DFT results

[PBEsol+D3(BJ)] cesium indium bromide CsInBr3 in Imm2: calculated band gap = 2.60 eV
[hybrid DFT (HSE06)] yttrium scandium aluminum nitride Y2Sc2AlN5 in R3m, -2% strain applied along the [1-100] axis: lattice constant a = 3.197 Å, lattice constant c = 39.55 Å, density = 5.119 g/cm³, mean distance to the nearest neighbour = 2.227 Å, shortest distance from Sc to its first shell of neighbours = 2.227 Å, longest distance from Sc to its first shell of neighbours = 2.283 Å
[HSE12s] GeSi5 in Imm2, at 4 GPa: calculated band gap = 1.01 eV
[MS-PBEl] La4S2SeSi in P2/m, lattice fixed to that of Y4SiSeS2: density of states within about 0.2 eV of the Fermi level = 0.357 states/eV per atom
[AM05] strontium gold phosphide SrAuP in P-6m2: volume = 22.7 Å³/atom
[hybrid DFT (HSE06)] intermetallic NiPt3Al8 in Pm-3m (remark: doubtful; without LO-TO splitting): top optical phonon = 321 cm-1
[BEEF-vdW] silver tantalum chloride AgTaCl6 in R-3, +1.5% isotropic strain within the (0001) plane: lowest optical phonon at the zone centre (negative if imaginary) = 23.46 cm⁻¹
[PET-OMat-S+D3(BJ) (machine-learned potential)] yttrium scandium indium nitride YScIn2N4 in C2/m: volume = 12.7 Å³/atom